Computed values

Task: estimate the DFT (r2SCAN) result for KPbBiTeO$_6$ (space group P2, monoclinic).
Answer: bulk modulus K 102 GPa

Task: estimate the DFT (r2SCAN) result for AgCu$_4$ZnO$_8$ (space group Cm, monoclinic).
Answer: bulk modulus K 170 GPa

Task: estimate the DFT (PBEsol) result for Hf$_4$Ti$_2$Ta$_6$Re$_3$Au$_4$ (space group Cmmm, orthorhombic).
Answer: bulk modulus K 192 GPa

Q: What does DFT (r2SCAN) give for ScPtAl (space group P6$_3$/mmc, hexagonal)?
A: The bulk modulus K is 133 GPa.

Task: estimate the DFT (PBEsol) result for Rh3Hg2P (space group P4132).
Answer: bulk modulus K 187 GPa

Q: What does r2SCAN+rVV10 give for ordered Mg$_{0.9375}$Zn$_{0.0625}$O (space group Im$\bar{3}$m, cubic)?
A: The bulk modulus K is 171 GPa.

Task: estimate the r2SCAN+U result for TlAl$_7$Cr$_7$SnSb$_8$O$_{48}$ (space group P1, triclinic).
Answer: bulk modulus K 225 GPa

Task: estimate the r2SCAN+rVV10 result for InSbTe$_3$ (space group Pnma, orthorhombic).
Answer: bulk modulus K 23 GPa